Calculated properties

Q: What does scalar-relativistic r²SCAN give for a pair of neutral Nb and I atoms in vacuum (spin treatment: unrestricted, state: lowest found)?
A: The difference between the numbers of majority- and minority-spin electrons at 0.35 Å is 2, the difference between the numbers of majority- and minority-spin electrons at 0.4 Å is 2, the difference between the numbers of majority- and minority-spin electrons at 0.45 Å is 2, the difference between the numbers of majority- and minority-spin electrons at 0.5 Å is 6, the difference between the numbers of majority- and minority-spin electrons at 0.7 Å is 0.00 and the difference between the numbers of majority- and minority-spin electrons at 0.8 Å is 0.00.